Simulation summary

| compound | space group | case | functional | remark | result |
|---|---|---|---|---|---|
| C6Ge6Si3Sn | No. 6 | - | HSE06 | - | computed direct band gap 0.923 eV |
| TaCoNi intermetallic | No. 63 | - | vdW-DF | doubtful: it includes the strain energy of another functional's geometry | formation energy -0.23 eV atom⁻¹ |
| VRh intermetallic | No. 123 | pressurized to 9 GPa | PBEsol | - | computed electronic band gap 0.00 eV |
| lead niobium oxide (PbNb6O16) | No. 38 | - | HSE06 | - | computed direct band gap 3.473 eV |